Computed values

crystal & symmetry & system & theory & mean nearest-neighbour distance [Å] & minimum distance from Fe to its nearest neighbors [Å] & first-shell Fe bond distance (max.) [Å] \\
\hline
FeCo2Ga & Fm-3m & +1.6% biaxial strain in the (001) plane, other dimensions held & r²SCAN & 2.481 & 2.481 & 2.481 \\